Calculated properties

amorphous Ga-Zn oxide (Ga:Zn = 1:1), Ga atom (bonded to 4 O; 3.06 Å from the defect) at interstitial H (charge -1; as H on metal; nearest metals Ga at 1.5 Å, Zn at 2.8 Å, Zn at 2.9 Å, Ga at 3.1 Å and Ga at 3.2 Å) by r2SCAN meta-GGA (remark: not checked against measurements; a learned potential made the glass; usually not the lowest form at this charge; without the cell's charged background, about 0.2 eV higher per unit of positive charge; with the core hole its sign may differ) → Ga 1s binding energy shift in the initial-state approximation, relative to the Ga mean in the pristine film 0.11 eV, initial-state Ga 1s core-level binding energy shift relative to the same atom in the defect-free structure 0.04 eV
amorphous In-Ga oxide (In:Ga = 1:5), Ga atom (bonded to 4 O; 3.00 Å from the defect) at interstitial H (charge -1; as H on metal; nearest metals Ga at 1.5 Å, Ga at 3.0 Å, Ga at 3.0 Å, Ga at 3.2 Å and Ga at 3.3 Å) by r2SCAN meta-GGA (remark: not checked against measurements; a learned potential made the glass; usually not the lowest form at this charge; without the cell's charged background, about 0.2 eV higher per unit of positive charge; with the core hole its sign may differ) → Ga 1s binding energy shift in the initial-state approximation, relative to the Ga mean in the pristine film 0.40 eV, initial-state Ga 1s core-level binding energy shift relative to the same atom in the defect-free structure -0.08 eV
amorphous Ga-Zn oxide (Ga:Zn = 2:1), Ga atom (bonded to 4 O; 3.87 Å from the defect) at an O vacancy (charge 0; the missing O was bonded to 3 Ga; nearest metals Ga at 1.4 Å, Ga at 1.5 Å, Ga at 2.8 Å, Ga at 3.4 Å and Ga at 3.6 Å) by r2SCAN meta-GGA (remark: not checked against measurements; a learned potential made the glass; includes a lasting rearrangement of the glass; with the core hole its sign may differ) → Ga 1s binding energy shift in the initial-state approximation, relative to the Ga mean in the pristine film -0.34 eV, initial-state Ga 1s core-level binding energy shift relative to the same atom in the defect-free structure -0.23 eV
amorphous oxide of Ga and Zn in the atomic ratio 5:1, Ga atom (bonded to 5 O; 2.08 Å from the defect) at an O vacancy with one H 3.9 Å away (charge -1; as H on metal; the missing O was bonded to 2 Ga and 2 Zn; the metals nearest to the vacant site are Ga at 1.4 Å, Ga at 1.7 Å, Ga at 2.1 Å, Ga at 3.0 Å and Ga at 3.6 Å) by r2SCAN meta-GGA (remark: not checked against measurements; a learned potential made the glass; metals trap two of the electrons; without the cell's charged background, about 0.2 eV higher per unit of positive charge; with the core hole its sign may differ) → Ga 1s binding energy shift in the initial-state approximation, relative to the Ga mean in the pristine film -0.17 eV, initial-state Ga 1s core-level binding energy shift relative to the same atom in the defect-free structure -0.27 eV
amorphous In-Ga oxide (In:Ga = 1:1), Ga atom (bonded to 4 O; 3.42 Å from the defect) at interstitial H (charge -1; as a hydroxyl; nearest metals Ga at 2.3 Å, Ga at 2.6 Å, In at 2.6 Å, In at 2.9 Å and Ga at 3.1 Å) by r2SCAN meta-GGA (remark: not checked against measurements; a learned potential made the glass; metals trap two of the electrons, and in HSE06 such forms are almost never as stable as charge +1; includes a lasting rearrangement of the glass; without the cell's charged background, about 0.2 eV higher per unit of positive charge; with the core hole its sign may differ) → Ga 1s binding energy shift in the initial-state approximation, relative to the Ga mean in the pristine film 0.24 eV, initial-state Ga 1s core-level binding energy shift relative to the same atom in the defect-free structure 0.10 eV
amorphous indium gallium zinc oxide with an atomic ratio of In:Ga:Zn = 1:3:6, Ga atom (with a share of the trapped electrons; neighbours O at 1.86, 1.87 and 1.94 Å; nearest metal Ga at 2.47 Å; 3.95 Å from the defect) at interstitial H (charge -1; as a hydroxyl; nearest metals Zn at 2.4 Å, In at 2.6 Å, Ga at 2.6 Å, Ga at 2.6 Å and Zn at 2.7 Å) by r2SCAN meta-GGA (remark: not checked against measurements; a learned potential made the glass; metals trap two of the electrons, and in HSE06 such forms are almost never as stable as charge +1; without the cell's charged background, about 0.2 eV higher per unit of positive charge; with the core hole its sign may differ) → Ga 1s binding energy shift in the initial-state approximation, relative to the Ga mean in the pristine film -0.42 eV, initial-state Ga 1s core-level binding energy shift relative to the same atom in the defect-free structure -0.16 eV
amorphous indium gallium zinc oxide with an atomic ratio of In:Ga:Zn = 1:4:1, Ga atom (bonded to 4 O; 2.76 Å from the defect) at interstitial H (charge -1; as H on metal; nearest metals Ga at 1.8 Å, In at 1.9 Å, Ga at 2.8 Å, Ga at 3.0 Å and Zn at 3.2 Å) by r2SCAN meta-GGA (remark: not checked against measurements; a learned potential made the glass; usually not the lowest form at this charge; without the cell's charged background, about 0.2 eV higher per unit of positive charge; with the core hole its sign may differ) → Ga 1s binding energy shift in the initial-state approximation, relative to the Ga mean in the pristine film 0.28 eV, initial-state Ga 1s core-level binding energy shift relative to the same atom in the defect-free structure -0.33 eV
amorphous indium gallium zinc oxide with an atomic ratio of In:Ga:Zn = 2:3:1, Ga atom (neighbours O at 1.87, 1.87, 1.97 and 2.01 Å; H at 1.69 Å; nearest metal Ga at 3.19 Å; 1.69 Å from the defect) at an O vacancy with one H 4.2 Å away (charge -1; as H on metal; the missing O was bonded to 2 In and 2 Ga; the metals nearest to the vacant site are In at 1.6 Å, Zn at 1.8 Å, Ga at 1.9 Å, Ga at 3.1 Å and Ga at 3.6 Å) by r2SCAN meta-GGA (remark: not checked against measurements; a learned potential made the glass; it may ionize in a larger cell; metals trap two of the electrons, and in HSE06 such forms are almost never as stable as charge +1; without the cell's charged background, about 0.2 eV higher per unit of positive charge; with the core hole its sign may differ) → Ga 1s binding energy shift in the initial-state approximation, relative to the Ga mean in the pristine film -0.48 eV, initial-state Ga 1s core-level binding energy shift relative to the same atom in the defect-free structure -0.29 eV
a-Ga<sub>2</sub>O<sub>3</sub>, Ga atom (bonded to 4 O; 3.24 Å from the defect) at an O vacancy holding one H (charge -1; as H on metal; the missing O was bonded to 3 Ga; nearest metals Ga at 1.6 Å, Ga at 1.9 Å, Ga at 2.1 Å, Ga at 3.2 Å and Ga at 3.4 Å) by r2SCAN meta-GGA (remark: not checked against measurements; a learned potential made the glass; metals trap two of the electrons; without the cell's charged background, about 0.2 eV higher per unit of positive charge; with the core hole its sign may differ) → Ga 1s binding energy shift in the initial-state approximation, relative to the Ga mean in the pristine film 0.11 eV, initial-state Ga 1s core-level binding energy shift relative to the same atom in the defect-free structure 0.07 eV
low-density amorphous InGaZnO<sub>4</sub> (5.53 g/cm³), Ga atom (bonded to 4 O; 3.92 Å from the defect) at two interstitial H from a split H2 (charge 0; as one H on metal and a hydroxyl; the metals nearest to either H are Zn at 1.7 Å, Zn at 1.7 Å, Zn at 2.3 Å, Ga at 2.4 Å and Ga at 2.6 Å) by r2SCAN meta-GGA (remark: not checked against measurements; a learned potential made the glass; with the core hole its sign may differ) → Ga 1s binding energy shift in the initial-state approximation, relative to the Ga mean in the pristine film -0.09 eV, initial-state Ga 1s core-level binding energy shift relative to the same atom in the defect-free structure 0.25 eV
amorphous oxide of In and Ga in the atomic ratio 1:2, Ga atom (bonded to 4 O; 3.43 Å from the defect) at an O vacancy holding one H (charge -1; as H on metal; the missing O was bonded to 2 In and 2 Ga; nearest metals In at 1.8 Å, Ga at 2.0 Å, In at 2.1 Å, Ga at 2.5 Å and Ga at 3.7 Å) by r2SCAN meta-GGA (remark: not checked against measurements; a learned potential made the glass; metals trap two of the electrons, and in HSE06 such forms are almost never as stable as charge +1; without the cell's charged background, about 0.2 eV higher per unit of positive charge; with the core hole its sign may differ) → Ga 1s binding energy shift in the initial-state approximation, relative to the Ga mean in the pristine film 0.13 eV, initial-state Ga 1s core-level binding energy shift relative to the same atom in the defect-free structure -0.05 eV
amorphous indium gallium zinc oxide with an atomic ratio of In:Ga:Zn = 1:2:1, Ga atom (bonded to 4 O; 3.38 Å from the defect) at an O vacancy holding one H (charge -1; as H on metal; the missing O was bonded to 1 In, 1 Ga and 1 Zn; nearest metals Zn at 1.7 Å, Ga at 1.9 Å, In at 2.6 Å, Ga at 3.0 Å and Ga at 3.4 Å) by r2SCAN meta-GGA (remark: not checked against measurements; a learned potential made the glass; it may ionize in a larger cell; metals trap two of the electrons, and in HSE06 such forms are almost never as stable as charge +1; without the cell's charged background, about 0.2 eV higher per unit of positive charge; with the core hole its sign may differ) → Ga 1s binding energy shift in the initial-state approximation, relative to the Ga mean in the pristine film 0.00 eV, initial-state Ga 1s core-level binding energy shift relative to the same atom in the defect-free structure -0.36 eV
amorphous indium gallium zinc oxide with an atomic ratio of In:Ga:Zn = 2:1:3, Ga atom (bonded to 4 O; 3.88 Å from the defect) at an O vacancy (charge +2; the missing O was bonded to 2 In and 2 Zn; nearest metals In at 2.4 Å, In at 2.4 Å, Zn at 2.6 Å, Zn at 3.4 Å and Zn at 3.5 Å) by r2SCAN meta-GGA (remark: not checked against measurements; a learned potential made the glass; without the cell's charged background, about 0.2 eV higher per unit of positive charge; with the core hole its sign may differ) → Ga 1s binding energy shift in the initial-state approximation, relative to the Ga mean in the pristine film 0.47 eV, initial-state Ga 1s core-level binding energy shift relative to the same atom in the defect-free structure 0.25 eV